DFT results

At the SevenNet-l3i5 (machine-learned potential) level, intermetallic Sr4NiPd3In4 [Pm] shows an energy of mixing from SrPdIn and SrNiIn in the Pnma structure of -2.374 meV/atom.